Formula & Symmetry & Method & Result & expt. \\
\hline
PrPt & Pnma & SCAN & energy of formation -1.3 eV per atom & PrPt (Cmcm): formation enthalpy -206.9 kJ/mol (298 K, high temperature calorimetry) \\
FLiBe & R-3 & r²SCAN & cohesive energy 4.81 eV per atom & - \\